Formula; Space group; Functional; Remark; Energy at which direct absorption first reaches 1 per micrometre [eV]; Calculated onset energy in excess of the band gap E_g [eV]; Energy at which direct absorption first reaches 10 per micrometre [eV]; Coefficient of direct absorption for 589 nm light [per μm]; Theoretical maximum power conversion efficiency of a 0.5 μm thick solar cell from direct absorption [%]
Br8 Rb6 Zn1; R-3; r2SCAN+rVV10 shifted to the HSE06 gap; -; 4.72; 0.03; 5.05; 0.00; 0.0
C18H36F6N4NiO6S4; P-1; r2SCAN+rVV10 shifted to the HSE06 gap; -; 4.30; 0.27; 4.41; 0.00; 0.0
Sr2CaMoN4; Pmn21; r2SCAN shifted to the HSE06 gap; -; 3.36; 0.24; 3.82; 0.00; 1.8
Dy1 O8 Rb3 Ta2; P-3m1; r2SCAN shifted to the HSE06 gap; 4f levels left out; 6.21; 0.33; 6.76; 0.00; 0.0
FrHF2; I4/mcm; r2SCAN shifted to the HSE06 gap; -; 8.29; 0.47; 9.28; 0.00; 0.0
Ca2TiO4; P21/c; r2SCAN shifted to the HSE06 gap; -; 6.02; 0.05; 6.39; 0.00; 0.0
PS5Cl; P1; r2SCAN+rVV10 shifted to the HSE06 gap; -; 3.51; 0.19; 3.87; 0.00; 1.1
C10H6Cd2O10; C2/c; r2SCAN+rVV10 shifted to the HSE06 gap; -; 4.10; 0.09; 4.24; 0.00; 0.0
Cd1 Cl6 Mn1 Pb1; P-31c; r2SCAN+U+rVV10 shifted to the HSE06 gap; -; 4.52; 0.11; 4.86; 0.00; 0.0
F4 Na1 O2 Re1; P-421m; r2SCAN+rVV10 shifted to the HSE06 gap; -; 5.05; 0.00; 5.94; 0.00; 0.0
La2 Lu1 O6 Rh1; P21/c; r2SCAN shifted to the HSE06 gap; -; 3.93; 0.24; 4.29; 0.00; 0.1
Br1 Ca3 H5; Cmcm; r2SCAN shifted to the HSE06 gap; -; 3.87; 0.76; 4.21; 0.00; 0.2